DFT results

r2SCAN+rVV10 gives the (010) surface of BeAlB4 (Cmcm) a work function of 3.12 eV.